Simulation summary

| crystal | case | method | remark | result |
|---|---|---|---|---|
| one F atom replacing one O atom in amorphous In-Ga-Zn oxide (In:Ga:Zn atomic ratio 3:1:2) | charge state +1, F⁻ ion bound to Ga (2.00 Å), Zn (2.00 Å) and Zn (2.10 Å) | r²SCAN | a learned potential made the glass | highest defect-mode frequency in the harmonic, fixed-host approximation 360 cm-1; Bader partial charge on that fluorine -0.79 e |
| one extra H2O molecule (intact or dissociated into two OH groups) in amorphous In-Ga-Zn-O (In:Ga:Zn = 2:1:2) | charge 0, as two hydroxyls, with O bonded to Ga at 1.85 Å, Zn at 1.97 Å, and O bonded to Zn at 2.01 Å, In at 2.13 Å | r²SCAN | a learned potential made the glass | highest defect-mode frequency in the harmonic, fixed-host approximation 3717 cm-1; average Bader charge of those O atoms -1.29 e |
| F on O's site in amorphous In-Zn oxide (In:Zn = 1:5) | charge +1, as a fluoride ion, with F bonded to Zn at 2.02 Å, Zn at 2.02 Å, Zn at 2.14 Å | r²SCAN | a learned potential made the glass | highest defect-mode frequency in the harmonic, fixed-host approximation 362 cm-1; Bader partial charge on that fluorine -0.80 e |
| interstitial O in amorphous In-Ga-Zn oxide (In:Ga:Zn = 3:2:1) | charge -2, as an oxide ion, with O bonded to Zn at 1.98 Å, In at 2.08 Å, In at 2.17 Å | r²SCAN | a learned potential made the glass | highest defect-mode frequency in the harmonic, fixed-host approximation 557 cm-1; Bader partial charge on that oxygen -1.29 e |
| chlorine interstitial in a-InGaZnO4 | charge -1, as a chloride ion, with Cl bonded to In at 2.58 Å | r²SCAN | a learned potential made the glass | highest defect-mode frequency in the harmonic, fixed-host approximation 225 cm-1 |